Calculated properties

gas-phase dissociative electron attachment e⁻ + SiPh → Si⁻ + Ph
functional: CCSD(T)//ωB97X-D3(BJ)
remark: not checked against measurements
thermochemical threshold energy at 0 K: 2.13 eV

gas-phase ion-pair formation e⁻ + HfCpBr2 → HfCpBr⁺ + Br⁻ + e⁻
functional: ωB97M-V//ωB97X-D3(BJ)
remark: not checked against measurements
thermochemical threshold energy at 0 K: 7.74 eV

gas-phase dissociative ionization e⁻ + RuCpH → RuCp + H⁺ + 2 e⁻
functional: CCSD(T)//ωB97X-D3(BJ)
remark: not checked against measurements; some of this molecule's thresholds have a large triples correction
thermochemical threshold energy at 0 K: 16.90 eV

gas-phase ion-pair formation e⁻ + Nb(NtBu)(NEt2)2 → Nb(NtBu)(NEt2)⁻ + NEt2⁺ (rearranged) + e⁻
functional: ωB97M-V//ωB97X-D3(BJ)
remark: not checked against measurements; a ground state's spin is unsure; spin-contaminated
thermochemical threshold energy at 0 K: 8.24 eV

the gas-phase dissociative ionization e⁻ + GeCl2(NH2)2 → GeCl(NH2)2 + Cl⁺ + 2 e⁻
functional: CCSD(T)//ωB97X-D3(BJ)
remark: not checked against measurements
thermochemical threshold energy at 0 K: 17.06 eV

the gas-phase dissociative ionization e⁻ + Si(nBu)F2 → SiF2⁺ + nBu + 2 e⁻
functional: r²SCAN-D4//ωB97X-D3(BJ)
remark: not checked against measurements
thermochemical threshold energy at 0 K: 12.22 eV

e + SiH3Br → Br + SiH3+ + 2e (dissociative ionization, gas phase)
functional: B2GP-PLYP-D3(BJ)//ωB97X-D3(BJ)
remark: not checked against measurements
thermochemical threshold energy at 0 K: 11.88 eV

H⁻ + AlI⁺ ion-pair channel of gas-phase AlHI under electron impact
functional: r²SCAN-D4//ωB97X-D3(BJ)
remark: not checked against measurements
thermochemical threshold energy at 0 K: 9.63 eV

gas-phase dissociative electron attachment e⁻ + InH2Me → InHMe⁻ + H
functional: r²SCAN-D4//ωB97X-D3(BJ)
remark: not checked against measurements
thermochemical threshold energy at 0 K: 1.70 eV

the gas-phase ion-pair formation e⁻ + CHCl2I → CHClI⁺ + Cl⁻ + e⁻
functional: PBE0-D3(BJ)//ωB97X-D3(BJ)
remark: not checked against measurements
thermochemical threshold energy at 0 K: 7.59 eV

the gas-phase dissociative electron attachment e⁻ + Ru(allyl)Br(CO)2 → Ru(allyl)(CO)2 + Br⁻
functional: PBE0-D3(BJ)//ωB97X-D3(BJ)
remark: not checked against measurements
thermochemical threshold energy at 0 K: -0.66 eV

gas-phase dissociative electron attachment e⁻ + Ru(allyl)2(CO) → Ru(allyl)2⁻ + CO
functional: B2GP-PLYP-D3(BJ)//ωB97X-D3(BJ)
remark: not checked against measurements
thermochemical threshold energy at 0 K: 0.92 eV

gas-phase dissociative electron attachment e⁻ + AlCl2(OEt) → AlCl(OEt) + Cl⁻
functional: ωB97M-V//ωB97X-D3(BJ)
remark: not checked against measurements
thermochemical threshold energy at 0 K: 1.53 eV

EI fragmentation SiH2(OH2) + e⁻ → [H2O]⁺ + SiH2 + 2e⁻ (gas phase)
functional: PBE0-D3(BJ)//ωB97X-D3(BJ)
remark: not checked against measurements
thermochemical threshold energy at 0 K: 13.05 eV

gas-phase dissociative electron attachment e⁻ + PCl2(NHtBu) → PCl2 + NHtBu⁻
functional: ωB97M-V//ωB97X-D3(BJ)
remark: not checked against measurements
thermochemical threshold energy at 0 K: 2.62 eV

the gas-phase dissociative ionization e⁻ + GeMeI → GeMe + I⁺ + 2 e⁻
functional: B2GP-PLYP-D3(BJ)//ωB97X-D3(BJ)
remark: not checked against measurements
thermochemical threshold energy at 0 K: 13.20 eV